Computed values

* triclinic W₂MoN₃ in P1, #1, neutral vacancy on the W sublattice (VW) (site 3 of 3), periodic cell with 36 atoms: MS-B86bl DOS within ~0.4 eV of EF 0.450 states/eV per atom
* monoclinic CaPb₃Ge₂O₈ in C2, #5: DFT-r2SCAN (remark: doubtful) hole effective mass (harmonic mean over directions) 1.883 mₑ
* Sn6GeSi9 in Cm, neutral Si vacancy (site 7 of 9), 48-atom cell: DFT-HSE06 theoretical energy gap between occupied and unoccupied states 0.000 eV
* hexagonal Sc₈Te(101̄0) in P6̄2m, #189, 7.2-Å-thick slab: DFT-HSE06 theoretical bandgap 0.00 eV
* VRu, (110)-oriented film, roughly 8 Å in thickness, outermost Ru sites occupied by Cu: DFT (LDA) workfunction 4.61 eV
* tetragonal ordered Sr₀.₅Ca₀.₅Si₂(100) in I4̄m2, #119, 6.5-Å-thick slab: DFT-PBEsol surface formation energy 0.92 J/m2
* rhombohedral Cu₃VSSe₃ in R3m, #160: DFT-r2SCAN mean atomic volume 21.1 A^3/atom
* monoclinic Al₅P₂As₂Sb(010) in Cm, #8, 4.0-Å-thick slab: DFT-HSE06 E_vac − E_CBM 3.50 eV
* Au2Ga2Sn in P63/mmc: PET-MAD-S 1.6 (machine-learned potential) isotropic shear modulus μ (Hill approximation) 22.23 GPa, E_VRH 61.15 GPa, elastic stiffness constant C11 105.1 GPa, elastic stiffness constant C12 69.86 GPa, elastic stiffness constant C13 63.08 GPa, elastic stiffness constant C33 137.4 GPa
* monoclinic GaNbO₄(001) in P2/c, #13, 12.4-Å-thick slab: r2SCAN+D3(BJ)-ATM E_vac − E_CBM 4.03 eV
* orthorhombic SrPb₃Cu₂O₄F₄ in Amm2, #38: DFT-PBEsol E_f -1.73 eV/atom
* tetragonal La₂Hf₂O₅Se₂ in I4/mmm, #139: r2SCAN+rVV10 mean atomic volume 18.4 A^3/atom